DFT results

Crystal; Symmetry; Theory; Remark; Result; experimental value
Al4La3O12Sr; #166; r²SCAN; -; bulk elastic modulus 201 GPa; -
FePd8; #139; r²SCAN; -; "shear modulus of elasticity 65 GPa; elastic modulus 175 GPa"; -
Mg2ZnTe3; Imm2; r2SCAN+rVV10; -; cell volume per atom 32 Å³ per atom; -
IMgPSr; #156; HSE06; -; calculated smallest direct band-gap energy E_g,dir 2.92 eV; -
Br3Nb2Te (001); #2; r2SCAN+D4; -; workfunction 4.1 eV; -
Co2GeHf; #62; r²SCAN; -; "theoretical density 10.88 g/cm^3; formation energy ΔE_cp relative to the most competing phases 141 meV/atom; cohesive energy (E_coh) 5.26 eV/atom; electronic density of states at the Fermi level N(E_F) 0.34 per eV per atom"; -
Dy2O7Pt2; #74; r²SCAN; 4f moments left out; net spin moment 0.0 μB/atom; -
Al3IrTe6 (2-1-11); #163; r2SCAN+rVV10; -; E_surf 0.4 J m-2; -
Al2In6N10SnZn; #1; r²SCAN; -; formation enthalpy -0.4 eV/atom; -
Al3As5CdSn; #1; r²SCAN; -; formation enthalpy -0.4 eV/atom; -
Ag2S3Si; #14; HSE06; -; "calculated smallest direct band-gap energy E_g,dir 2.69 eV; calculated SOC-corrected band gap 2.52 eV; theoretical density 4.25 g/cm^3; formation energy ΔE_cp relative to the most competing phases -1 meV/atom"; density 4.3988 g/cm³ (monoclinic, calculated from X-ray cell)
N9Na2W6; #189; r²SCAN; -; "theoretical density 10.95 g/cm^3; cohesive energy (E_coh) 6.03 eV/atom; electronic density of states at the Fermi level N(E_F) 0.134 per eV per atom"; -